Computed values

According to r2SCAN, CuFeCrSe4 in P4122 has a shortest Cu–Se bond length of 2.37 Å, a shortest Fe–Se bond length of 2.45 Å and a shortest Cr–Se bond length of 2.52 Å. At the r2SCAN level, InZnRh in Cmcm shows a shortest Rh–Zn bond length of 2.55 Å and a shortest Rh–In bond length of 2.79 Å. According to r2SCAN+rVV10, FeRbSeS in Immm has a shortest Fe–S bond length of 2.21 Å, a shortest Fe–Se bond length of 2.37 Å and a shortest Rb–Se bond length of 3.38 Å. According to r2SCAN, Tl<sub>2</sub>Li<sub>3</sub> in R-3m has a distance between nearest lithium atoms of 2.77 Å and a shortest Li–Tl bond length of 2.84 Å. According to r2SCAN+rVV10, Al<sub>2</sub>AuAgTe<sub>4</sub> in I-42m has a shortest Al–Te bond length of 2.65 Å, a shortest Au–Te bond length of 2.72 Å and a shortest Ag–Te bond length of 2.75 Å. At the r2SCAN level, NbZrGe in P4/nmm shows a distance between nearest niobium atoms of 2.72 Å, a shortest Nb–Ge bond length of 2.77 Å and a shortest Zr–Ge bond length of 2.83 Å. At the r2SCAN level, PuZnCd<sub>2</sub>O<sub>6</sub> in R3 shows a shortest Zn–O bond length of 2.06 Å, a shortest Pu–O bond length of 2.07 Å and a shortest Cd–O bond length of 2.21 Å. At the r2SCAN level, CaLaNiAu in Amm2 shows a shortest Ni–Au bond length of 2.73 Å, a shortest La–Ni bond length of 3.00 Å and a shortest Ca–Au bond length of 3.03 Å. According to r2SCAN+U, CoO<sub>2</sub> in Pnnm has a shortest Co–O bond length of 1.86 Å. According to r2SCAN+rVV10, BaP<sub>2</sub>F<sub>12</sub> in P1 has a shortest P–F bond length of 1.55 Å and a shortest Ba–F bond length of 2.75 Å. According to r2SCAN+U, V<sub>2</sub>PuTlO<sub>8</sub> in C2/m has a shortest V–O bond length of 1.61 Å, a shortest Pu–O bond length of 2.12 Å and a shortest Tl–O bond length of 2.92 Å. According to r2SCAN, huntite-type GdGa<sub>3</sub>B<sub>4</sub>O<sub>12</sub> has a shortest B–O bond length of 1.37 Å, a shortest Ga–O bond length of 1.93 Å and a shortest Gd–O bond length of 2.35 Å. At the r2SCAN level, Zn<sub>3</sub>Rh<sub>4</sub>Ge in I4/mmm shows a shortest Rh–Ge bond length of 2.56 Å and a shortest Rh–Zn bond length of 2.56 Å. At the r2SCAN level, Cu<sub>11</sub>Y<sub>3</sub> in Immm shows a distance between nearest copper atoms of 2.41 Å and a shortest Y–Cu bond length of 2.84 Å. According to r2SCAN+U, MnPbSr<sub>2</sub>O<sub>6</sub> in P2<sub>1</sub>/c has a shortest Mn–O bond length of 1.92 Å, a shortest Pb–O bond length of 2.15 Å and a shortest Sr–O bond length of 2.50 Å. According to r2SCAN, ThGe<sub>2</sub> in Cmmm has a distance between nearest germanium atoms of 2.55 Å and a shortest Th–Ge bond length of 3.06 Å. At the r2SCAN level, Ca2CdTeO6 in P21/c shows a shortest Te–O bond length of 1.93 Å, a shortest Cd–O bond length of 2.25 Å and a shortest Ca–O bond length of 2.32 Å. According to r2SCAN, TlIF<sub>4</sub> in C2/c has a shortest I–F bond length of 2.04 Å and a shortest Tl–F bond length of 2.75 Å. At the r2SCAN+rVV10 level, IrNaCl<sub>6</sub> in C2/c shows a shortest Ir–Cl bond length of 2.27 Å and a shortest Na–Cl bond length of 2.83 Å. At the r2SCAN+rVV10 level, Cs2MgPo2 in Ibam shows a shortest Mg–Po bond length of 2.90 Å and a shortest Cs–Po bond length of 3.92 Å. At the r2SCAN level, Sr2Mg3Ag in R-3m shows a distance between nearest magnesium atoms of 3.13 Å, a shortest Mg–Ag bond length of 3.14 Å and a shortest Sr–Mg bond length of 3.67 Å. At the r2SCAN+rVV10 level, Rb2CeNdSe4 in P2/m shows a shortest Nd–Se bond length of 2.98 Å, a shortest Ce–Se bond length of 2.99 Å and a shortest Rb–Se bond length of 3.43 Å. According to r2SCAN, In<sub>5</sub>NbTi<sub>6</sub> in Cmmm has a shortest Ti–Nb bond length of 2.86 Å, a shortest Ti–In bond length of 2.88 Å and a distance between nearest indium atoms of 3.01 Å. According to r2SCAN, BaTaH7 in P21 has a shortest Ta–H bond length of 1.81 Å and a shortest Ba–H bond length of 2.50 Å.